DFT results

Task: estimate the DFT-PBEsol result for the (001) surface of O$_3$Sb$_2$ (space group Pccn) (film thickness 5.4 Å).
Answer: EA 5.50 eV

Q: What does DFT-HSE06 give for the (11$\bar{2}$0) surface of AlCdInO$_4$ (space group R3m) (film thickness 5.0 Å)?
A: The EA is 4.32 eV.

Q: What does DFT (LDA) give for a (11-20) film of InGaN2 (about 8 Å thick (on the ordered crystal's own axes))?
A: The EA is 4.90 eV.

Q: What does DFT-PBE give for the (100) surface of ferroelectric orthorhombic O$_2$Zr (film thickness 5.3 Å)?
A: The EA is 3.74 eV.
In experiments on O2Zr (phase not stated), the electron affinity is 2.5 eV.

Q: What does RPBE give for a nanosheet of rhombohedral Bi$_2$Se$_3$ (space group R$\bar{3}$m) (3 layers thick)?
A: The EA is 4.96 eV.

Task: estimate the DFT-PBE result for the (11$\bar{2}$0) surface of ScSe$_2$Tl (space group R$\bar{3}$m) (film thickness 5.9 Å).
Answer: EA 3.78 eV

Q: What does PBE+D3(BJ) give for a nanosheet of Bi$_2$Te$_3$ (space group R$\bar{3}$m) (2 layers thick)?
A: The EA is 4.41 eV.
Experiment gives Bi2Te3 (R-3m) an electron affinity of 5.2 eV.

Q: What does MS2 give for a nanosheet of Br$_5$ClCrV (remark: doubtful)?
A: The EA is 5.12 eV.

Q: What does BLYP+D3(BJ) give for a nanosheet of ordered In$_{0.5}$Ga$_{0.5}$Se (space group R3m) (layer number N = 1) (remark: doubtful)?
A: The EA is 4.27 eV.

Task: estimate the SCAN result for the (100) surface of ordered Sn$_{0.25}$Si$_{0.75}$ (space group P2/m) (17.1 Å film with H-terminated surfaces).
Answer: EA 3.93 eV

Task: estimate the HSE06@PBE result for the (100) surface of orthorhombic MgGeN2 (space group Pna21) (5.6 Å film).
Answer: EA 3.20 eV

Q: What does DFT-r2SCAN give for the (11$\bar{2}$0) surface of AlBSb$_2$ (space group R3m) (film thickness 4.0 Å)?
A: The EA is 4.04 eV.

Task: estimate the DFT-PBE result for the (001) surface of stishovite (SiO2) (space group P42/mnm) (4.0 Å film).
Answer: EA 4.91 eV
In experiments on SiO2 (amorphous), the electron affinity is 0.9 eV (300 K, approximate).

Q: What does revPBE give for the (100) surface of theta-Al$_2$O$_3$ (space group C2/m) (film thickness 5.8 Å)?
A: The EA is 2.58 eV.
As measured, Al2O3 (phase not stated) has an electron affinity of 1 eV.

Task: estimate the PBE+D3(BJ) result for the (11-20) surface of Mg2ZnSTe2 (space group P3m1) (4.3 Å film).
Answer: EA 2.98 eV

Task: estimate the PBE+D3(BJ) result for the (010) surface of ordered In$_{0.6}$Ga$_{0.4}$As (space group Cm) (film thickness 4.2 Å).
Answer: EA 3.51 eV